Computed values

[PBEsol] MnCoB [Pnma]: density = 7.87 g/cm³, energy above competing phases = 21 meV/atom, states at Fermi level = 0.34 per eV per atom
[r2SCAN+DMFT at 600 K with a fixed double counting] trigonal Ti₃Nb₂Mn₆Sn [P3̄m1], double counting: fixed, bands: r2scan, kelvin: 600: magnetic ions' share of the states at the poorer edge of the gap by DMFT, taken as 0 if there is no gap or a wide band sets it = 0.00 %
[r2SCAN] hexagonal Hf₂Ga₂N [P6₃/mmc]: energy of formation = -0.92 eV per atom
[r2SCAN] (001) tetragonal NbMoMn₄InSn surface [P4/mmm]: surface energy = 1.42 J/m²
[r2SCAN+rVV10] tetragonal La₂VTe₅ [P4/mmm]: largest atomic moment = 2.63 μB, magnetisation = 0.00 T, size of the spin polarisation at Fermi level = 0.00 %, lead of parallel spins over the best other order = -16 meV per magnetic atom
[r2SCAN] Zr2B2N [P-6m2]: bulk modulus = 250 GPa
[r2SCAN+rVV10] ErZrSbO5 [Pcca] (remark: 4f moments left out): net moment = 0.00 μB per atom
[HSEsol] CaIn4I6 [P4/mnc]: theoretical least direct gap = 1.81 eV, density = 5.21 g/cm³, energy above competing phases = 23 meV/atom
[r2SCAN+rVV10] BiTa2S7 [P21/m]: energy of formation = -0.81 eV per atom
[HSE06] La2AcMnPO3Te [P4/nmm]: largest atomic moment = 4.13 μB, magnetisation = 0.00 T, lead of parallel spins over the best other order = -404 meV per magnetic atom
[r2SCAN+rVV10] W2Te3 [P4/nmm]: net moment = 0.00 μB per atom
[HSE06+D3] monoclinic C₂N₄Cl₂ [P2₁/c]: energy of formation = 0.38 eV per atom